{"formula": "gas-phase reaction Ru(nacnac)2 → Ru(nacnac) + nacnac", "case": "nacnac: N,N'-dimethyl-2,4-pentanediiminato", "xc": "PBE0-D3(BJ)", "remark": "a ground state's spin is unsure", "shortest Ru-N distance to the leaving ligand in the reactant [Å]": 1.967, "longest Ru-N distance to the leaving ligand in the reactant [Å]": 1.982, "total Wiberg-Mayer bond order to the leaving ligand": 1.30, "Bader charge on the leaving ligand in the reactant [e]": -0.51, "electronic dissociation energy to unrelaxed fragments [kJ/mol]": 501}
{"formula": "gas-phase reaction Ru(iPr-amd)3 → Ru(iPr-amd)2 + iPr-amd", "case": "iPr-amd: N,N'-diisopropylacetamidinato", "xc": "PBE0-D3(BJ)", "shortest Ru-N distance to the leaving ligand in the reactant [Å]": 2.082, "longest Ru-N distance to the leaving ligand in the reactant [Å]": 2.095, "total Wiberg-Mayer bond order to the leaving ligand": 0.96, "Bader charge on the leaving ligand in the reactant [e]": -0.47, "electronic dissociation energy to unrelaxed fragments [kJ/mol]": 452}